formula & symmetry & case & method & G [GPa] & E-modulus [GPa] \\
\hline
Mo1 O2 V1 & Pc, monoclinic & - & r²SCAN+U & 66 & 174 \\
Ti3ZnO & Pm-3m & - & r²SCAN & 55 & 147 \\
ScAlN2 & Pna21 & - & r²SCAN+rVV10 & 65 & 171 \\
Zn8Te7S & F-43m & - & r²SCAN+rVV10 & 26 & 67 \\
Cu1 La1 Zn1 & P-62m, hexagonal & - & r²SCAN & 15 & 41 \\
S1 Ta2 & Pbcm, orthorhombic & - & LDA & 82 & 212 \\
Bi2 Pd3 S2 & I213, cubic & - & r²SCAN+rVV10 & 17 & 47 \\
Nb1 Os3 Ta4 & Pmmm, orthorhombic & - & r²SCAN & 121 & 317 \\
RbPaO3 & Pm-3m & - & r²SCAN+rVV10 & 72 & 186 \\
Be1 Ga1 Os2 & Fm-3m, cubic & spin-unpolarized & r²SCAN & 101 & 270 \\
I8 Na2 Sn3 & C2/m, monoclinic & - & r²SCAN+rVV10 & 6 & 16 \\
CaFe6Al6 & Immm & - & r²SCAN & 80 & 195 \\
Hf4NbN4 & I4/m & - & r²SCAN & 152 & 380 \\
ordered AgGaTe0.5Se1.5 & C2, monoclinic & - & r²SCAN+rVV10 & 16 & 43 \\
Ca1 Pd2 Sc1 & Fm-3m, cubic & - & r²SCAN & 29 & 78 \\
Bi8NiAl7(BO3)16 & C2 & - & r²SCAN & 20 & 48 \\